With HSE06+D3, we obtain for FeN3O3Br (space group P63mc) (at 2 GPa) a volume change of -12.79 %.
With r2SCAN meta-GGA, we obtain for NiAs-type BeTe (at 5 gigapascals) a volume change of -6.178 %.
With r2SCAN meta-GGA, we obtain for Pt3Ge (space group I4/mcm) (at 9 GPa) a volume change of -3.572 %.
With HSE06 hybrid DFT, we obtain for tetragonal Sr2OTe (space group P4/nmm) (at 8 gigapascals) a volume change of -12.20 %.
With r2SCAN meta-GGA, we obtain for tetragonal GaCuMg4 (space group I422) (at 4 gigapascals) a volume change of -5.974 %.
With r2SCAN meta-GGA, we obtain for YTaO4 (space group P-4m2) (at 7.5 GPa) a volume change of -3.571 %.
With r2SCAN meta-GGA, we obtain for tetragonal SnZn8Sr4GeSi6 (space group I-42m) (at 2.5 gigapascals) a volume change of -3.399 %.
Calculations on trigonal Re2Mo2S3Te5 (space group P3m1) (at 1.5 gigapascals) with r²SCAN+rVV10 yield a volume change of -3.596 %.
With r2SCAN meta-GGA, we obtain for Ru2PtAl3 (space group P4/mmm) (at 10 GPa) a volume change of -4.096 %.
Calculations on rhombohedral AgPt (space group R-3m) (at 5 gigapascals) with r2SCAN meta-GGA yield a volume change of -2.594 %.
Calculations on rhombohedral Cu2Mo2Nb3 (space group R3m) (at 1.5 gigapascals) with r2SCAN meta-GGA yield a volume change of -0.856 %.
Calculations on trigonal Sr3Pb3N2Bi2 (space group P-3m1) (at 1 gigapascals) with r2SCAN meta-GGA yield a volume change of -2.728 %.
With DFT (PBEsol), we obtain for tetragonal AlFeSrSe4 (space group P4/nbm) (at 1 gigapascals) a volume change of -2.917 %.
Calculations on rhombohedral HgCd4Se2Te3 (space group R3m) (at 1 gigapascals) with HSE06 hybrid DFT yield a volume change of -2.153 %.
Calculations on rhombohedral Ge5SSe3Te (space group R3m) (at 8 gigapascals) with DFT (PBEsol) yield a volume change of -11.17 %.
Calculations on cyclohexasulfur (S) (at 1.5 gigapascals) with HSE06+D3 yield a volume change of -14.18 %.
With r2SCAN meta-GGA, we obtain for rhombohedral Pd3IrY2 (space group R-3m) (at 8 gigapascals) a volume change of -4.660 %.
With DFT (PBEsol), we obtain for PdRu6Sn4 (space group P3m1) (at 6 GPa) a volume change of -2.861 %.
With r2SCAN meta-GGA, we obtain for hexagonal TiC (space group P6_3/mmc) (at 2 gigapascals) a volume change of -0.823 %.
Calculations on tetragonal Sr4PBiS (space group I4mm) (at 3 gigapascals) with HSE06 hybrid DFT yield a volume change of -7.145 %.
Calculations on cinnabar-type HgSe (space group P3_221) (at 0.5 gigapascals) with r²SCAN+D3(BJ) yield a volume change of -1.962 %.
Calculations on rhombohedral ZrRb2I3Br3 (space group R-3m) (at 1 gigapascals) with HSE06 hybrid DFT yield a volume change of -8.566 %.
Calculations on trigonal Zr5SSe9 (space group P3m1) (at 1.5 gigapascals) with HSE06+D3 yield a volume change of -5.452 %.
With HSE06+D3, we obtain for rhombohedral SbN9 (space group R-3) (at 2 gigapascals) a volume change of -10.40 %.